Calculated properties

We ran r2SCAN on orthorhombic CsCuSe [Cmcm] and found that its conduction-band effective mass is 0.38 m_e.
We ran PBEsol on monoclinic Al2Bi2HfPt4Zr3 [C2] and found that its conduction-band effective mass is 0.69 m_e.
When trigonal BiGaO6Te [P312] is calculated with HSE06, the conduction-band effective mass is 0.46 m_e.
When rhombohedral S6Si3Sn [R3] is calculated with LDA, the conduction-band effective mass is 0.69 m_e.
When tetragonal CsO4Rb2Tc [I-42m] is calculated with SG4, the conduction-band effective mass is 1.18 m_e.
When TaOsSb [F-43m] is calculated with r2SCAN, the conduction-band effective mass is 0.32 m_e.
When monoclinic Ga2O7Ti2 [P2_1/c] is calculated with WC (remark: doubtful), the conduction-band effective mass is 2.75 m_e.
We ran r2SCAN on monoclinic AlGa5P4Sb2 [Cm] (remark: doubtful: the gap is so narrow that the bands may be inverted) and found that its conduction-band effective mass is 0.09 m_e.
When Sr5CaO6 [C2/m] is calculated with vdW-DF3-opt2 (remark: doubtful), the conduction-band effective mass is 0.52 m_e.
We ran r2SCAN on orthorhombic HgMgTe2 [Pmn2_1] and found that its conduction-band effective mass is 0.11 m_e.
We ran PBEsol on tetragonal AuBr4Cl2Cs2Cu [I4/mmm] and found that its conduction-band effective mass is 0.28 m_e.
When rhombohedral Ca3Ni2S12Sr5 [R32] is calculated with optPBE-vdW, the conduction-band effective mass is 0.48 m_e.